Simulation summary

| crystal | symmetry | theory | E_f [eV atom⁻¹] |
|---|---|---|---|
| KLu2TaO6 | C2/m | HSE06 | -3.2 |
| As1 Li1 Sn1 | P63mc | r2SCAN | -0.2 |
| Ga1 Mg2 Zr2 | I4/mmm | r2SCAN+rVV10+SOC | -0.3 |
| Al1 La3 S1 | Pm-3m | HSE06 | -0.9 |
| Ag1 Br1 I3 Na3 | Pm-3m | HSE06 | -1.3 |
| ScAgZnSn | Pmmm | HSE06 | -0.4 |
| Co1 Cr1 Pt2 | P4/mmm | MS-PBEl | -0.3 |
| SrCd2F6 | P-31m | WC | -2.8 |